Calculated properties

- Si1 Ta2 (space group I4/mcm), free-standing (110) nanofilm (thickness 0.29 nm), 3 atomic layers, both faces Ta-terminated and cut 0.75 Å above the next Si layer: PBEsol + non-self-consistent spin-orbit coupling on rescaled r2SCAN geometries (remark: the relaxation wasn't fully converged; functionals differ widely on its moments) electronic density of states at the Fermi energy, N(E_F) 1.20 states/(eV atom)
- amorphous gallium zinc oxide with an atomic Ga:Zn ratio of 2:1, Zn atom (bonded to 4 O at 1.90 to 2.09 Å), defect-free, quenched sample 4: r2SCAN with semicore states (remark: such values missed their lab check; a learned potential made the glass) C_Q (e²qQ/h) of ⁶⁷Zn -21.5 MHz
- Ru1 Ti1 (space group Pm-3m), Cr diffusing by the vacancy mechanism, on Ti's site, paired with a vacancy of Ti, rich limits set by the pure elements or spontaneous vacancies, ignoring other compounds: RPBE on r2SCAN geometries (remark: the same calculation in r2SCAN missed its lab check; an upper bound; diffusion in real samples may be far faster) activation energy for diffusion including vacancy formation in the ruthenium-rich limit 4.31 eV, activation energy for diffusion including vacancy formation in the titanium-rich limit 5.79 eV
- monoclinic ZrO₂, complex formed by a native O interstitial and a native O interstitial, charge +1, at a 3-fold site of O, C1 symmetry, local vibrational mode: the 2nd highest of 2, mainly a stretch of O-O: DFT (r2SCAN) share of the mode's kinetic energy on the defect's O with the longer distance to its nearest O 0.48, fractional contribution to the kinetic energy of the mode from one oxygen atom located 1.47 Å from the defect oxygen 0.47, fractional contribution to the kinetic energy of the mode from one oxygen atom located 1.39 Å from the defect oxygen 0.03, mode kinetic-energy fraction on the defect's O with the smaller nearest O-O separation 0.03
- Ru substituting for Cu at the Σ5 (310)[001] symmetric tilt grain boundary in θ-CuAl2, 2.2 solute atoms per nm²: DFT (r2SCAN) (remark: may include another fault beside the boundary; the solute's site lies off the boundary plane) shortest Ru-Cu contact 2.36 Å, shortest Ru-Al contact 2.41 Å, net Bader charge of the Ru solute atom -4.17 e, expansion normal to the boundary relative to the clean boundary 0.03 Å
- near-interfacial H_i defect in an a-La₂O₃/a-SiO₂ stack, 3.5 Å into the amorphous SiO2 from interface 2, bonded to 1 O at charge +1, bonded to 1 Si at charge -1: hybrid DFT (HSE06) (remark: one site in one model; one charge is only metastable; includes a wider rearrangement of the stack; this method missed its lab check) (+1/0) charge transition level above the a-La₂O₃ VBM 4.84 eV, E_C − E_t (+1/0, a-La₂O₃) -0.12 eV, (+1/0) charge transition level above the a-SiO₂ VBM 7.04 eV, E_C − E_t (+1/0, a-SiO₂) 0.43 eV
- rutile (TiO₂), Mn replacing Ti, charge +1, spin 2, about C1 symmetry, nucleus: Ti with 6 O at 1.81 to 2.19 Å, 3.82 Å from the atom with the most spin, mean of 2 alike: hybrid DFT (HSE06) (remark: hardly checked against measurements for such a metal; a lower, rearranged state exists) ⁴⁷Ti Fermi contact term a_iso 0.60 MHz, A_dip(⁴⁷Ti) (A∥ = A_iso + 2A_dip) 0.03 MHz
- Si-I, complex formed by interstitial Li and a substitutional Au impurity, charge +1, spin 3/2, about C3v symmetry, nucleus: Au with 4 Si at 2.42 to 2.47 Å and 1 Li at 2.47 Å, part of the defect and with the most spin: hybrid DFT (HSE06) (remark: transition-metal guests' couplings missed their lab check; the ground state is unsure; the orbital term is left out, and may be large) ¹⁹⁷Au hyperfine A-tensor eigenvalue closest to zero -27.7 MHz, ¹⁹⁷Au principal hyperfine coupling constant of intermediate magnitude -29.3 MHz, largest-magnitude principal value of the ¹⁹⁷Au hyperfine tensor -29.3 MHz, ¹⁹⁷Au isotropic hyperfine constant, core-polarization contribution -3.34 MHz
- Fe monomer at an A step (square microfacet) on Pt(111): transition-state theory on PBEsol (remark: the same calculation in r2SCAN+rVV10 missed its lab check on barriers) k_edge per path for hopping along the step foot (T = 25 °C) 0.018 s⁻¹, k_edge per path for hopping along the step foot (T = 100 °C) 15 s⁻¹, k_edge per path for hopping along the step foot (T = 250 °C) 33000 s⁻¹, k_edge per path for hopping along the step foot (T = 400 °C) 2.3e+06 s⁻¹
- pristine (111) facet of Ir, ordered monolayer of the thiol C7H8S (R-SH → RS* + ½ H2, R = benzyl), 5.24 molecules per nm², 2 per cell: rev-vdW-DF2 (remark: this kind of calculation missed its lab check; such tilts were far too large) mean tilt angle θ of the tails relative to the surface normal 12.5 degrees
- rock-salt MgO, Zr replacing Mg, charge +1, spin 1/2, about D4h symmetry, nucleus: Mg with 6 O at 2.07 to 2.14 Å, 3.02 Å from the atom with the most spin, mean of 4 alike: hybrid DFT (HSE06) e²qQ/h for ²⁵Mg 1.31 MHz, asymmetry parameter η 0.55, Voronoi spin population of the atom 0.009 electrons, integrated d spin density inside the atomic PAW sphere 0.001 electrons
- B1 N1 (space group F-43m), Au replacing B: DD-RSH-CAM (remark: not converged with the cell's size; spin-orbit coupling matters here, and is left out; less sure for a partly filled d or f shell) double acceptor level (-/2-) above E_v 4.11 eV, double acceptor level (-/2-) below E_c 2.43 eV
- a-SiO₂ (4.1 OH/nm²), loss peak (mostly the O-H stretch of hydrogen-bonded OH bonded to Si) in the infrared difference spectrum (after less before, reacting groups only, field normal to the surface, 20 cm-1 line width) of the step O-H* + (O)2MoCl3* → (O)3MoCl2* + HCl (earlier: MoCl5 binds at O-H and loses Cl as HCl, then the grafted group loses Cl as HCl to another O-H), 1.5 nm² cell: r2SCAN+rVV10 (remark: such values missed their lab check in r2SCAN+rVV10; one small patch, and a learned potential made the glass; noisy force constants; the product may have lower forms) harmonic frequency ω 3620 cm^-1
- GaN(0001), with three Cl for every four top Ga atoms, etch step *GaCl2 + *N + HF(g) + H2O(g) → *GaCl2-F + *N-H + H2O(g), where F is shared with Ga (HF splitting its H-F bond over GaCl2 and N, with H2O as the proton's relay), 1.05 nm² cell: ωB97M-V//r2SCAN+rVV10 (remark: not checked against measurements; other bonds change too; the polar slab has an unscreened field; the product isn't quite the equation's) net reaction energy including product desorption, relative to the separated reactants 0.45 eV, energy of the adsorbed product state with respect to the separated reactants -0.53 eV, E_des(product) 0.98 eV
- gaseous SiH3(tBu), name: (tert-butyl)silane: binary-encounter-Bethe (BEB) theory on G0W0 levels//ωB97X-D3(BJ) (remark: not checked against measurements) total ionization cross section at an incident electron energy of 12 eV 0.236 Å², total ionization cross section at an incident electron energy of 15 eV 1.94 Å², total ionization cross section at an incident electron energy of 20 eV 5.88 Å², total ionization cross section at an incident electron energy of 30 eV 11.4 Å², total ionization cross section at an incident electron energy of 50 eV 15.6 Å², total ionization cross section at an incident electron energy of 70 eV 16.3 Å²
- wurtzite AlN (space group P6₃mc), complex formed by the N vacancy and Be replacing Al, charge +1, Cs symmetry, atom: the defect's Be, with 3 N as neighbours: DFT (r2SCAN) maximum eigenvalue of the atom's 3×3 on-site Hessian block (all other atoms frozen) 15.0 eV/Å², on-site force constant along the intermediate principal axis (all other atoms fixed) 14.1 eV/Å², on-site force constant along the softest direction (all other atoms fixed) 9.07 eV/Å²
- rupture of the Hf–N bond of Hf(OH)₃-NH₂ (a molecular model of the oxidised surface of hafnium nitride) by the HF₂⁻ anion in water, 3 further explicit waters, etchant at 1 mol/L, a path on which the metal first binds the new group: r2SCAN-D4/SMD//B3LYP-D4 (remark: this method missed its lab check; includes the metal's uptake of water; the metal may hold too few waters) complexation free energy at 25 °C (reactant complex minus separated reactants) -116.4 kJ mol⁻¹, G(TS1) − G(separated reactants) for Hf–F formation at 25 °C -84.9 kJ mol⁻¹, ΔG(INT1) at 25 °C relative to separated reactants (scissile bond intact, incoming non-water ligand coordinated to the metal) -152.6 kJ mol⁻¹, G_rel(TS2) at 25 °C (Hf–F bond making, isolated reactants = 0) -124.2 kJ mol⁻¹, Gibbs energy of the 2nd intermediate with respect to the infinitely separated reactants at 25 °C (bond retained, new group other than water coordinated to the metal) -181.9 kJ mol⁻¹, free energy at 25 °C of the third activated complex (cleavage of the Hf-N bond) with the separated reactants taken as zero -132.7 kJ mol⁻¹
- C (space group Fd-3m), Os on C's site, charge -1, spin 1/2, about C3v symmetry, nucleus: Os with 12 C at 1.82 to 2.59 Å, part of the defect and with the most spin: PBEsol on HSE06 geometries Voronoi spin population of the atom 0.203 electrons
- tetragonal P42/nmc HfO₂ with Al substituting 12.5% of the cation sites and charge-compensating vacancies on 3.12% of the O sites, clamped to the polar phase's (001) plane at +2% biaxial strain, in its own lowest orientation, one quasi-random Hf28Al4O62 cell: HSE06 on r2SCAN+rVV10 geometries (remark: the same calculation in r2SCAN+rVV10 missed its lab check; a more distorted form of the stress-free polar phase is lower; the tetragonal cell is distorted, and is tetragonal only on average) total energy difference with respect to the Pca2_1 ferroelectric film -60.2 meV per formula unit
- near-interfacial O_i defect in an a-HfO₂/a-SiO₂ stack, 1.0 Å into the amorphous HfO2 from interface 2, bonded to 2 Hf + 1 O at charge +2, bonded to 2 Hf + 1 Si at charge -2: TASK (remark: one site in one model; the glass itself may hold the carrier; the defect moves or rebonds away from this site; the same calculation in HSE06 missed its lab check) (+2/0) charge transition level above the a-HfO₂ VBM 0.20 eV
- SiO2 on Si3N4, N atom (bonded to 3 Si at 1.72 to 1.79 Å; 3.2 Å from the defect's centre; 0.9 Å into the amorphous SiO2 from the interface) at an N vacancy with added Cl (charge +2; 1.9 Å into the amorphous SiO2 from the interface) in a stack: r2SCAN ΔSCF on HSE06 geometries (remark: atoms' shifts narrowly missed their lab check; one small model of the interface; atoms move off their sites; includes this model's interface dipole) ΔE_B(N 1s) referenced to the average line position inside the a-Si₃N₄ layer without the defect 2.35 eV
- α-Al₂O₃ with a hydroxylated (1-102) facet carrying terminal OH at 4.1 nm⁻² and bridged OH at 4.1 nm⁻², C atom (bonded to H and 2 C; 2.4 Å above the adsorbate-free surface's top heavy atom; one of 2 alike) of intact adsorbed pyridine, coverage 0.82 per nm²: r2SCAN on r2SCAN+rVV10 geometries atoms-in-molecules (AIM) charge on C in the ground state -0.02 e, QTAIM charge of C in the presence of the core hole, including the hole's charge -1.24 e, adsorbate Bader electron gain in the core-hole state (overstates charge transfer) 0.14, highest minus lowest initial-state C 1s core-level shift (CLS) among like atoms 0.10 eV
- interstitial H near the interface of pseudomorphic Ge on Si(001), 6.8 Å into the Si from interface 1, bonded to 2 Si at charge +1, bonded to 1 Si at charge -1: hybrid DFT (HSE06) (remark: one site in one model) total spin magnetisation in charge state +1 0.00 μB, minimum bond length at the H atom (H–Si bond), charge state +1 1.584 Å, IAO partial charge on H (charge state +1) -0.14 e
- Si2 W1 (space group I4/mmm), Sbᵢ migration: PBEsol on r2SCAN geometries (remark: not checked against measurements) activation energy for migration within the (001) plane 2.95 eV, E_m (3D), upper bound 4.03 eV
- gas-phase ligand-exchange reaction HfH₃Cl + AlH₃ → HfH₄ + AlH₂Cl: PBE0-D3(BJ)//ωB97X-D3(BJ) (remark: not checked against measurements) heat of reaction ΔH at 298 K 61.5 kJ mol⁻¹
- pristine RuO₂(110), ordered monolayer of the amine C18H39N (R-NH2 → RNH2*, R = octadecyl), 3.4 molecules per nm², 2 per cell: rev-vdW-DF2 (remark: this kind of calculation missed its lab check; r2SCAN+rVV10's magnetism here may be an artefact; such tilts were far too large; without spin, though the layer may be magnetic) mean tilt angle θ of the tails relative to the surface normal 55 degrees
- bond-breaking step CH₃OH* → CH₂OH* + H* on oxygen-precovered ruthenium (0001), 5.9 O nm⁻², 1.02 nm² cell: r2SCAN+rVV10//rev-vdW-DF2 (remark: not checked against measurements) reaction energy E_rxn, non-interacting separate adsorbates 0.54 eV
- Al(C₂H₅)Cl₂* on Al/Cu-terminated η2-CuAl(001), Miller indices in the b < c < a setting: detailed balance with unit sticking on RPBE//rev-vdW-DF2 (remark: the same calculation in rev-vdW-DF2 missed its lab check on binding energies) log10 of the rate constant for desorption in s⁻¹ at 200 °C 5.4, log10 of the rate constant for desorption in s⁻¹ at 300 °C 7.5, log10 of the rate constant for desorption in s⁻¹ at 400 °C 9.0
- low-density a-InGaZnO₄ (ρ = 5.53 g/cm³), O atom (neighbours In at 2.10 Å (which has 5 O), In at 2.17 Å (5 O), In at 2.26 Å (6 O), In at 2.35 Å (6 O); 2.31 Å from the defect) at an O vacancy (charge +2; the missing O was bonded to 2 In and 2 Ga; nearest metals In at 2.3 Å, Ga at 2.5 Å, In at 2.6 Å, Ga at 3.0 Å and Ga at 3.3 Å), 1 eV broadening, energy scale calibrated to ZnO's measured peak: LAK with a full core hole on r2SCAN geometries (remark: such values missed their lab check; a learned potential made the glass) O K-edge absorption threshold (taken at a cross-section of 0.25 Mb) 531.64 eV, absorption-weighted mean photon energy ⟨E⟩ at the O K edge from 528 to 548 eV 537.78 eV, E_peak (O K-edge XAS, peak 1 of 2) 533.0 eV, O K-edge photoabsorption peak location (no. 2 of 2) 538.4 eV
- amorphous-phase W₄₈B₁₂N₄₀, melt-quenched: r2SCAN on PBEsol geometries (remark: some light atoms bonded to each other; not fully relaxed; a learned potential made the glass) D(E_F) 0.33 states/(eV atom)
- Sb2Te3, recoiling Te atom, tetradymite structure, bonded to 6 Sb, 140-atom cell at 0 K, at r2SCAN+rVV10's lattice, kicked about 3° off [10-10], 36° from pointing at a bonded neighbour, on a line that passes 1.9 Å from the Sb atom 2.6 Å ahead, one trajectory after a recoil of 10.9 eV: HSE06 on r2SCAN geometries (remark: not checked against measurements) stored energy of the relaxed damage 0.97 eV
- tetragonal SrTiO3 (space group I4/mcm), Ir on Ti's site, charge 0, spin 1/2, about C1 symmetry, nucleus: Ir with 6 O at 1.95 to 2.01 Å, part of the defect and with the most spin: hybrid DFT (HSE06) (remark: transition-metal guests' couplings missed their lab check; much of the isotropic part may be the PAW potential's error; the PAW potential made test molecules' isotropic parts too large; some of the distortion may be the host's own; the orbital term is left out, and may be large; the isotropic part lacks core polarization; in a test radical the isotropic part was over 25% off the all-electron value) ¹⁹³Ir A-tensor principal component of least magnitude -59.2 MHz, ¹⁹³Ir A-tensor principal component (middle by magnitude) -59.4 MHz, principal ¹⁹³Ir hyperfine coupling constant (largest in magnitude) -125 MHz